[r²SCAN+rVV10] (2×1)-reconstructed Si(100) carrying one F on every dimer atom, etch step (*Si)2(*SiF)Si• + COF2(g) → (*Si)2(*SiF)SiF + COF(g) (the dangling bond taking F from COF2), 1.18 nm² surface cell (remark: this method missed its lab check on barriers; semilocal DFT tends to lower or remove radicals' barriers): reaction barrier with respect to the adsorbed reactant = 1.25 eV, transition-state energy relative to the separated reactants = 0.82 eV, transition-state energy relative to the adsorbed products = 1.60 eV, overall activation energy with desorption included, taken as the largest climb from any state to a later one = 1.25 eV
[optB88-vdW//r²SCAN+rVV10] Cl-terminated α-cristobalite SiO2(101) (4.9 Cl/nm²), reaction aniline → NHPh* + H* (by N-H scission, opening one of the surface's Si-O bonds), 1.63 nm² supercell (remark: r2SCAN+rVV10 missed its lab check on barriers): energy barrier with respect to the adsorbed state = 1.71 eV, transition-state energy relative to the separated reactants = 1.17 eV